compound  space group  case  method  remark  result
unsupported (101) nanosheet comprising 8 cationic layers of orthorhombic Pbcn-ZrO2  -  indices for (a, b, c) = (5.0, 5.6, 5.2) Å, 3 H2O(ads) per 41 Å² on each side  r2SCAN+rVV10  this method missed its lab check; the Pbcn crystal isn't quite a minimum; rough, as the bare film leaves this phase  energy change from the bare film (per H2O taken up, negative if favorable) -1.203 eV
IGZO  P2/m  (F_i + Sn_Ga) complex, Ga and Zn ordered in rows, charge 0, atom: O with 1 Ga at 1.91 Å, 2 Zn at 2.04 to 2.05 Å and 1 Sn at 2.14 Å, 2.1 Å from the defect  PBEsol ΔSCF on r2SCAN geometries  such values missed their lab check  core-level O 1s binding-energy shift (relative to the same site in the perfect crystal) 0.36 eV; core-level O 1s binding-energy shift (relative to the mean over O's sites in the perfect crystal) 0.46 eV
3C-SiC  F-43m  Ge on Si's site  DD-RSH-CAM  -  only stable charge 0.00 e
gaseous Re(OH)4  -  name: tetrahydroxorhenium  ωB97M-V without VV10//ωB97X-D3(BJ)  -  dipole moment 0.00 D
bond scission of adsorbed Ni(CO)2 that gives Ni(CO)* and CO* on the Si-terminated (111) surface of NiSi2  -  -  optB88-vdW//rev-vdW-DF2  the same calculation in rev-vdW-DF2 missed its lab check  activation barrier from the adsorbed reactant 0.79 eV
In-Zn-O in the amorphous phase (In:Zn at. ratio 1:5)  -  In atom (with a share of the trapped electrons; neighbours O at 2.10, 2.14, 2.17 and 2.18 Å; nearest metal Zn at 2.79 Å; 4.47 Å from the defect) at interstitial H (charge -1; as a hydroxyl; nearest metals Zn at 2.3 Å, Zn at 2.3 Å, In at 2.5 Å, Zn at 2.6 Å and Zn at 2.6 Å)  r2SCAN ΔSCF  not checked against measurements; a learned potential made the glass; it may ionize in a larger cell; metals trap two of the electrons, and in HSE06 such forms are almost never as stable as charge +1; includes a lasting rearrangement of the glass; without the cell's charged background, about 0.2 eV higher per unit of positive charge  core-level In 3d binding-energy shift (relative to its element's mean in the defect-free film) -0.80 eV
amorphous MoO3 with 4.1 OH per nm² (a model of molybdenum's native oxide)  -  inhibitor layer of aniline (bound by aniline + OH* → C6H6N* + H2O), 1.46 nm² cell  rev-vdW-DF2//r2SCAN+rVV10  r2SCAN+rVV10 missed its lab check on layers' densities and losses; one patch of a glass that a learned potential made; this layer may not form  reaction energy per added molecule (from 0 to 0.7 per nm²) -0.10 eV; reaction energy per added molecule (from 0.7 to 1.4 per nm²) 0.21 eV; reaction energy per added molecule (from 1.4 to 2 per nm²) 0.01 eV; reaction energy per added molecule (from 2 to 2.7 per nm²) 0.06 eV; reaction energy per added molecule (from 2.7 to 3.4 per nm²) 0.73 eV
vapor-phase conversion of In(CH3)3 to In(N(CH3)2)(CH3)2 by ligand exchange with SiH3N(CH3)2 (byproduct SiH3CH3)  -  -  ωB97X-D3(BJ)  -  activation entropy at 298 K and 1 bar (from separated reactants, singlet path) -216.7 J/(mol K); zero-point contribution to the activation enthalpy (from separated reactants, singlet path) 10.6 kJ/mol
splitting of AsBr(g) into atomic arsenic and atomic bromine  -  -  PBE0-D3(BJ)//ωB97X-D3(BJ)  not checked against measurements  bond dissociation energy at 0 K 2.74 eV
H2* on Ru(0001) at an EtCp precoverage of 1.3 nm⁻²  -  supercell area of 1.59 nm²  r2SCAN+rVV10//rev-vdW-DF2  the same calculation in rev-vdW-DF2 missed its lab check on clean surfaces; an adsorbed state may be short-lived  adsorption energy (negative if bound) -0.66 eV
a-In–Ga–Zn–O with cation ratio In:Ga:Zn = 1:1:2  -  Zn atom (bonded to 3 O; to 4 O without the defect; 2.50 Å from the defect) at an O vacancy holding one H (charge +1; as H on metal; the missing O was bonded to 1 Ga and 2 Zn; nearest metals Ga at 1.8 Å, Zn at 2.0 Å, Zn at 2.5 Å, Zn at 3.5 Å and Zn at 3.7 Å)  r²SCAN  such values missed their lab check; a learned potential made the glass  quadrupole coupling C_Q of ⁶⁷Zn 47.1 MHz; field-gradient asymmetry η 0.63
Ta_5 on bare Si(100)-p(2×2) with tilted (buckled) dimers  -  putative global minimum, unreacted with the surface  GGA-PBEsol  the same calculation in r2SCAN+rVV10 missed its lab check; may include a change of the surface itself; an atom lies within the surface; a larger cell may hold a lower, longer shape; rests on an intact structure that is metastable against reacting with the surface  binding energy per atom against isolated adatoms (positive if bound) 0.30 eV; energy to detach one atom as an isolated adatom 0.09 eV